DFT (r2SCAN) gives AlCo2La2 (space group C2/c, #15) a worst-axis ρ_0λ of 40.0 ×10⁻¹⁶ Ω m².
DFT (r2SCAN) gives Sr2PdSn8 (space group P4/mmm) a worst-axis ρ_0λ of 23.7 ×10⁻¹⁶ Ω m².
DFT (r2SCAN) predicts that AlCo2 (space group Cmcm, #63) has a worst-axis ρ_0λ of 14.2 ×10⁻¹⁶ Ω m² and a transport spin polarization of 72 %.
DFT (r2SCAN) gives AlPtCe (space group Pnma, #62) a worst-axis ρ_0λ of 30.2 ×10⁻¹⁶ Ω m² and a transport spin polarization of -17 %.
DFT (r2SCAN) predicts that Zn5Zr3 (space group Cmmm, #65) has a worst-axis ρ_0λ of 20.9 ×10⁻¹⁶ Ω m².
DFT (r2SCAN) gives In5Ga4Bi2 (space group C2/m) a worst-axis ρ_0λ of 24.0 ×10⁻¹⁶ Ω m².
DFT (r2SCAN) gives GaZn5Sr2 (space group Cmcm, #63) a worst-axis ρ_0λ of 31.3 ×10⁻¹⁶ Ω m².
DFT (r2SCAN) gives AuPd5Mg6 (space group Cmmm, #65) a worst-axis ρ_0λ of 10.2 ×10⁻¹⁶ Ω m².
DFT (r2SCAN) predicts that AlFeCo2 (space group P4/mmm, #123) has a worst-axis ρ_0λ of 16.6 ×10⁻¹⁶ Ω m² and a transport spin polarization of 99 %.
DFT (r2SCAN) predicts that Al2RuFe (space group P4/mmm, #123) has a worst-axis ρ_0λ of 23.5 ×10⁻¹⁶ Ω m².
DFT (r2SCAN) predicts that Ca2PdCu3Ga4 (space group P-4m2) has a worst-axis ρ_0λ of 24.8 ×10⁻¹⁶ Ω m².
DFT (r2SCAN) gives Sc4Au2ZnGa (space group R-3m) a worst-axis ρ_0λ of 13.6 ×10⁻¹⁶ Ω m².
DFT (r2SCAN) gives AgNi2Y6 (space group Immm, #71) a worst-axis ρ_0λ of 44.1 ×10⁻¹⁶ Ω m².
DFT (r2SCAN) gives Ni2Hf6S (space group C2/m, #12) a worst-axis ρ_0λ of 29.3 ×10⁻¹⁶ Ω m².
DFT (r2SCAN) predicts that Al2PtIrNi2Zr2 (space group P-4m2, #115) has a worst-axis ρ_0λ of 86.5 ×10⁻¹⁶ Ω m².
DFT (r2SCAN) predicts that RuTm3 (space group Pnma, #62) has a worst-axis ρ_0λ of 50.2 ×10⁻¹⁶ Ω m².